DFT results

Task: estimate the DFT-PBEsol result for rock-salt hafnium mononitride (No. 225).
Answer: density of states within about 0.4 eV of the Fermi energy 0.294 states/eV per atom

Task: estimate the SCAN result for Li$_{2}$SSeV (No. 35) ((2,2) superlattice).
Answer: density of states within about 0.4 eV of the Fermi energy 0.194 states/eV per atom, spin polarization near the Fermi level 62.99 % and maximum site-projected spin moment 2.578 μB

Task: estimate the DFT (LDA) result for the Mn-Ni-Co compound MnNi$_{6}$Co (No. 38).
Answer: density of states within about 0.4 eV of the Fermi energy 1.490 states/eV per atom, spin polarization near the Fermi level -25.88 % and maximum site-projected spin moment 2.770 μB

Q: What does rev-vdW-DF2 give for MoReS$_{2}$SeTe (No. 6) ((2,2) superlattice)?
A: The density of states within about 0.4 eV of the Fermi energy is 0.428 states/eV per atom.